Q: What does r2SCAN meta-GGA give for AcNbO4 (I41/a, #88)?
A: The volumetric mass density is 6.94 g/cm^3, the formation energy with respect to competing phases is -105 meV atom⁻¹ and the E_coh is 6.98 eV/atom.

Task: estimate the r2SCAN meta-GGA result for the (11-20) face of Hf5Al3C (P63/mcm, #193).
Answer: γ_surf 2.03 J/m²

Task: estimate the HSE06 hybrid DFT result for Ti3O3N2 (Cmcm).
Answer: calculated bandgap 2.78 eV

Q: What does r2SCAN meta-GGA give for the (01-12) face of Sr8Ca18MgO27 (R-3m, #166)?
A: The E_vac − E_VBM is 3.93 eV.